Crystal, System, Method, Remark, Electric quadrupole coupling constant C_Q of the O-17 nucleus [MHz], Quadrupolar asymmetry
underdense amorphous InGaZnO₄ of density 5.24 g/cm³, "O atom (bonded to 1 In, 1 Ga and 1 Zn; 4.00 Å from the defect) at interstitial H (charge -1; as a hydroxyl; nearest metals Zn at 2.5 Å, In at 2.7 Å, Zn at 2.7 Å, Ga at 3.0 Å and Zn at 3.2 Å)", DFT-r2SCAN, "such values missed their lab check; a learned potential made the glass; metals trap two of the electrons, and in HSE06 such forms are almost never as stable as charge +1; includes a lasting rearrangement of the glass", 4.50, 0.29